Calculated properties

With LC-ωPBE-D3(BJ)/SMD//B3LYP-D4, we obtain for the formation of Si(OSiH3)3(OP(O)(OH)2) and SiH3(OH) from H3PO4 and Si(OSiH3)4 in water (1 M undissociated species in pure water, implicit solvent only) (remark: checked against only a few measurements) a reaction free energy at 25 °C of 13.0 kJ mol⁻¹.
With rev-vdW-DF2, we obtain for an antiparallel bilayer of SnS2 on H-MoTe2 sliding from AbA BaC to AbA CbA stacking (stacking notation starts at the bottom, capitals mark anions, common in-plane lattice imposed on the layers) (remark: not checked against measurements; rough, as the gap is nearly or fully closed) a change in the electrostatic potential step (top vacuum minus bottom vacuum) of -15.9 mV and a 2D ferroelectric polarization (half the magnitude of the out-of-plane dipole change per area on switching) of 0.070 pC/m.
With r²SCAN, we obtain for interstitial O2 in a-InGaZnO with In:Ga:Zn = 3:1:1 (charge -1, as a superoxide ion, with O bonded to In at 2.33 Å, In at 2.58 Å, and O bonded to In at 2.37 Å, In at 2.47 Å) (remark: a learned potential made the glass) an oxygen–oxygen bond length of 1.328 angstrom, a largest harmonic vibrational wavenumber with only the defect atoms free to move of 1151 cm-1 and a ⟨q_Bader⟩ of those O atoms of -0.40 e.
With optB88-vdW//rev-vdW-DF2, we obtain for the fragmentation of adsorbed SiCl3N(CH3)2 into N(CH3)2 and SiCl3 adspecies on Si-terminated TiSi2(111), Strukturbericht C54 (remark: not checked against measurements) a ΔE of reaction with adsorbates at infinite separation of -0.42 eV.
Calculations on Cl adatom overlayer on Pt(111) (surface cell area 1.29 nm²) with r2SCAN+rVV10//rev-vdW-DF2 yield an average formation energy per adsorbed species at 10.1 per square nanometre, relative to Cl2 in the gas phase of -1.27 eV, an average formation energy per adsorbed species at 10.9 per square nanometre, relative to Cl2 in the gas phase of -1.15 eV and an average formation energy per adsorbed species at 14.8 per square nanometre, relative to Cl2 in the gas phase of -0.60 eV.
With r2SCAN on r2SCAN+rVV10 geometries, we obtain for a surface Mo atom (bonded to 10 Mo, and to Si and C of the adsorbate; 0.1 Å above the adsorbate-free surface's top heavy atom) beside the adsorbed product of the step SiMe3* → SiMe2* + Me* (earlier: SiMe3(NMe2) dissociates at its bond to NMe2) on bare Mo(110) (coverage 0.89 per nm²) (remark: the product may have lower forms) a Mo Bader charge (ground state) of 0.12 e and a Mo Bader charge (core-hole state, incl. hole charge) of -0.33 e.
Calculations on the loss of CO from Pd(CO)4 to give Pd(CO)3 in the gas phase with r2SCAN-D4//ωB97X-D3(BJ) (remark: not checked against measurements) yield a bond dissociation energy at 0 K of 0.59 eV.
With r2SCAN+rVV10, we obtain for gadolinium-doped wurtzite AlN (16.7% of cation sites) ((0001) thin film, in-plane biaxial strain 0%, one Al40Gd8N48 quasirandom supercell, homogeneous ferroelectric switching along the path through the planar h-BN-like configuration) a Psp (half the switching charge along c) of 121.3 μC/cm2, a mean distance moved by the anions relative to the cations of 1.172 angstrom and an effective charge of an anion over its travel of -2.98 e.
With r2SCAN+rVV10, we obtain for the point defect B_i in cubic GaSb a shortest B–Ga separation, defect charge -1 of 2.01 angstrom.
With r2SCAN+rVV10, we obtain for a Cl atom (bonded to Hf; one of 2 alike) of intact adsorbed HfCl4 on Ir(111) with one fcc-bound O atom per four top-layer Ir atoms (2×2 periodicity) (adsorbed at an areal density of 0.98/nm²) a d(Cl–Hf) of 2.34 angstrom and a z − z(top heavy atom of the adsorbate-free surface) of 2.2 angstrom.
With HSE06 ΔSCF, we obtain for a Si atom (bonded to 1 H at 1.60 Å and 3 Si at 2.36 to 2.43 Å; bonded to the added H; 2.1 Å into the Si from the interface) at interstitial H (charge +1; 1.0 Å into the Si from the interface) in a stack of Si4O5N2 on (001)-oriented Si (remark: atoms' shifts narrowly missed their lab check; one small model of the interface; the frozen core made Si's shifts 12% too large in test molecules) a Si 2p chemical shift relative to the same atom in the absence of the defect of 1.14 eV.
Calculations on transjordanite (Ni2P) with optB88-vdW//rev-vdW-DF2 (remark: not checked against measurements) yield a harmonic formation enthalpy at 298 K relative to solid Ni and black P of -0.429 eV per atom.
With transition-state theory on HSE06-D3(BJ)//r2SCAN+rVV10, we obtain for the reaction O-H* + Ru(tmm)(CO)3 → O-Ru(CO)3(tmm·H)* (Ru(tmm)(CO)3 = tricarbonyl(trimethylenemethane)ruthenium) at a full inhibitor layer of 1,3-dimethylimidazol-2-ylidene (bound by IMe + H* → C5H9N2*; 0.7 per nm²) on amorphous SiO2 with 4.1 OH per 100 Å² of surface (1.45 nm² periodic slab, gas held at 10 Pa) (remark: not checked against measurements; one patch of a glass that a learned potential made; the slab has a lower form; with estimated vibrations) an Arrhenius Ea of the reaction from the adsorbed state at 250 °C of 1.24 eV, a log k (base 10, k in s⁻¹) for the surface reaction from the adsorbed state at 250 °C of 0.1, a log10(k_−1/s⁻¹) for the reverse step at 250 °C of 3.2 and a log10(r_fwd / s⁻¹) per site at 250 °C, reverse reaction neglected of -7.3.
With PBEsol at r2SCAN's lattice, we obtain for B on Si's site next to interstitial O in diamond cubic Si (Fd-3m) (charge -1, C1 but nearly Cs symmetry) an average O–Si bond length (2 bonds of the defect O, 64-site supercell, single k-point) of 1.635 angstrom and an average B–Si bond length (4 bonds of the defect B, 64-site supercell, single k-point) of 2.060 angstrom.
Calculations on a shorted capacitor of tetragonal (P4mm) PbTiO3 (001) between Cr(001) electrodes (17 cation planes thick, ending in TiO2, bcc Cr strained to fit the film, abrupt single-domain model) with HSE06 band edges on the r2SCAN+rVV10 line-up (remark: this method missed its lab check; carriers spilled into the film in r2SCAN+rVV10, so barriers and fields reflect a pinned band edge, not the interface) yield an EC − EF at the interface that the polarisation points away from of 0.72 eV, an EC − EF at the interface that the polarisation points towards of 0.17 eV, a hole injection barrier at the electrode from which the polarization points away of 2.18 eV and a hole barrier height for polarization directed toward the interface of 2.72 eV.
Calculations on the gas-phase dissociation IMe → C4H5N2 (SMILES C[N+]1=[C-][N]C=C1) + CH3 (parent molecule: 1,3-dimethylimidazol-2-ylidene) with PBE0-D3(BJ)//ωB97X-D3(BJ) (remark: not checked against measurements) yield a bond dissociation energy at 0 K of 3.13 eV.
With HSE, we obtain for N on O's site in amorphous In-Ga oxide (In:Ga = 1:1) (at an O site originally bonded to Ga at 1.88 Å, Ga at 1.93 Å, In at 2.17 Å, Fermi level at the conduction band minimum, against ½N2 and ½O2) (remark: a learned potential made the glass; not checked against measurements, and a related check on crystals missed; a single hole may be bound too weakly; one site in one model) a defect formation energy E^f[X^q] for q = 0 of 4.97 eV.
Calculations on the gas-phase reaction BCl2(OiPr) → BHCl2 + Me2CO with PBE0-D3(BJ) (remark: not checked against measurements) yield a reaction enthalpy ΔHr at T = 298 K of 191.3 kJ mol⁻¹ and a ΔS_rxn at 298 K and 1 bar of 176 J/(mol K).
Calculations on W (Im-3m, no. 229) (sheared along [-1-11] on (123), cell otherwise free to relax) with r²SCAN yield a shear-induced dilatation at 1.4% shear strain of 0.0 %, a shear-induced dilatation at 3.5% shear strain of 0.0 %, a shear-induced dilatation at 7% shear strain of 0.2 %, a shear-induced dilatation at 10.5% shear strain of 0.4 %, a shear-induced dilatation at 14% shear strain of 0.7 % and a shear-induced dilatation at 17.5% shear strain of 1.1 %.
With HISS + transition-state theory with r2SCAN prefactors, we obtain for vacant O site in amorphous In–Ga–Zn oxide (In:Ga:Zn = 1:1:2) (averaged over samples) (remark: a learned potential made the glass; not checked against measurements) a log10 of the defect diffusivity in cm²/s, charge +2, 100 °C of -20.5, a log10 of the defect diffusivity in cm²/s, charge +2, 200 °C of -16.3, a log10 of the defect diffusivity in cm²/s, charge +2, 300 °C of -13.6 and a log10 of the defect diffusivity in cm²/s, charge +2, 400 °C of -11.7.
With harmonic transition-state theory on RPBE//rev-vdW-DF2, we obtain for the dissociation of SiI3OC(CH3)(CHC(CH3)(O))* into SiI2OC(CH3)(CHC(CH3)(O))* and I* on Si-terminated IrSi(011) (lattice parameters b < a < c) (remark: a lower, chelated state may have been missed; the barrier may be too low, as DFT didn't follow the whole path) a log₁₀ of the forward rate constant kf (s⁻¹) at 200 °C of 9.5, a log₁₀ of the forward rate constant kf (s⁻¹) at 300 °C of 10.1 and a log₁₀ of the forward rate constant kf (s⁻¹) at 400 °C of 10.6.
With HSEsol, we obtain for the Va_O–Ga_Sn pair in tetragonal rutile SnO2 (charge-state-specific ground-state geometry) (remark: not checked against measurements) a P_min (q = +1, EF at VBM), lowest principal value of the elastic dipole tensor Pij (P > 0 for expansion) of -16.7 eV, a middle of the three eigenvalues of the elastic dipole P, charge state q = +1, Fermi level pinned at the VBM, P > 0 for expansion of -3.5 eV and a largest principal value of the elastic dipole tensor in charge state +1 with the Fermi level at the VBM (positive for lattice expansion) of 5.9 eV.
Calculations on an unsupported 0.4-nm-thick nanosheet with (111) faces, made of ZrN (Fm-3m, no. 225) (conduction along [10-1] at 300 K, 3 layers of atoms, each face ending in zirconium) with RPBE on rescaled r2SCAN geometries (remark: not checked against measurements) yield a ballistic conductance normalised to width of 5.46 G₀/nm, a G_ballistic/A of 1.06 ×10¹⁵ S/m², a ballistic conductance per unit area normalised by its bulk value of 0.952, a (σ/τ)/(σ/τ)_bulk at equal constant τ of 0.469 and a majority-spin ballistic conductance fraction G_maj/(G_maj + G_min) of 28 %.
Calculations on gaseous TiCp(NH2)3 (name: triamido(cyclopentadienyl)titanium) with binary-encounter-Bethe (BEB) theory on Hartree-Fock orbitals with an ωB97M-V threshold (remark: not checked against measurements; Hartree-Fock's electronic state may differ from DFT's) yield a total electron ionization cross section at 10 eV of 0.439 Å², a total electron ionization cross section at 12 eV of 1.68 Å², a total electron ionization cross section at 15 eV of 3.75 Å², a total electron ionization cross section at 20 eV of 8.23 Å², a total electron ionization cross section at 30 eV of 14.9 Å² and a total electron ionization cross section at 50 eV of 20.6 Å².
Calculations on N2H4 on unpassivated RuAl(110) (molecular adsorption, coverage 1.00 nm⁻²) with RPBE yield a shortest N(adsorbate)-Ru(surface) bond length of 2.27 angstrom.
With optB88-vdW on rev-vdW-DF2 geometries, we obtain for an ordered monolayer of the sulfonic acid C8H18O3S (R-SO3H → RSO3* + ½ H2, R = octyl) on unmodified cobalt (0001) (coverage 4.76 molecules nm⁻², 1 per surface cell) (remark: not checked against measurements) a monolayer formation energy per molecule from the uncoated substrate and the vapor (negative values favorable) of -2.32 eV.
Calculations on nitrogen vacancy (V_N) in the vicinity of the Si3N4/Si(001) interface (interface 1, depth 3.7 Å into a-Si3N4, 3 silicon neighbors) with TASK (remark: one site in one model; the same calculation in HSE06 missed its lab check) yield an ε(+1/0) − E_VBM, Si of 0.27 eV and an ε(0/-1) − E_VBM, Si of 0.53 eV.
Calculations on AlH(CH3)2 adsorbed on Al-terminated Al3Ta(110) with rev-vdW-DF2 (remark: this method missed its lab check on binding energies) yield an adsorption free energy in the harmonic approximation at 200 °C and 10 Pa of -0.28 eV, an adsorption free energy in the harmonic approximation at 300 °C and 10 Pa of 0.00 eV and an adsorption free energy in the harmonic approximation at 400 °C and 10 Pa of 0.28 eV.
With scalar-relativistic r2SCAN, we obtain for an isolated H⁰–Mo⁰ atom pair (pair energy minus the sum of the isolated-atom energies, lowest state found) (remark: not checked against measurements) an E_int at R = 0.25 Å of 557.5 eV, an E_int at R = 0.3 Å of 386.7 eV, an E_int at R = 0.35 Å of 278.3 eV, an E_int at R = 0.4 Å of 203.7 eV, an E_int at R = 0.45 Å of 150.4 eV and an E_int at R = 0.5 Å of 111.9 eV.
Calculations on gaseous RuH2(PF3)4 with PBE0-D3(BJ) yield a Ru-H bond length (central atom to ligand) of 1.634 angstrom, a minimum Ru-P distance from the central atom to a ligand of 2.208 angstrom, a r_max(Ru–P), central atom to ligand of 2.241 angstrom, an intrinsic atomic orbital partial charge on the central ruthenium of -0.14 e and a central-atom Ru charge from Bader charge analysis of 0.10 e.
With r²SCAN, we obtain for LiTaO3 (R3c, no. 161) (LiNbO3 prototype, [10-10] compression, all other stresses zero) a transverse strain perpendicular to the loading direction and to [-12-10] at 12% compressive strain of 3.9 %, a transverse strain perpendicular to the loading direction and to [-12-10] at 14% compressive strain of 4.6 % and a transverse strain perpendicular to the loading direction and to [-12-10] at 16% compressive strain of 5.4 %.
Calculations on aluminum substituted for hafnium in a stack of orthorhombic Hf0.5Zr0.5O2 sandwiched between TiN(111) electrodes with 5.6 extra oxygen atoms per square nanometer (site with 7 O ligands inside the orthorhombic Hf0.5Zr0.5O2 layer, 3.1 Å away from the electrode's last atomic plane at interface 1, areal concentration 6.3×10¹³ per cm²) with r²SCAN (remark: one site in one model) yield a defect-induced gain in Bader electrons of the electrode of -0.39, a d(Al–O), shortest bond of the Al atom of 1.83 angstrom and a net Bader charge of the Al atom of 2.58 e.